Simulation summary

crystal & space group & case & functional & theoretical VBM–CBM gap [eV] \\
\hline
TiMo7 & P4/mmm & -3% biaxial strain in the (001) plane & DFT-HSE06 & 0.00 \\
Cd$_{2}$TiSe$_{2}$S$_{2}$ & Fmm2 & - & DFT-PBEsol & 1.13 \\
lithium calcium lead bromide Li$_{2}$CaPbBr$_{6}$ & R3 & - & DFT-HSE06 & 4.58 \\
CdZnSeTe & Pmm2 & +3% biaxial strain in the (001) plane & DFT-HSE06 & 1.48 \\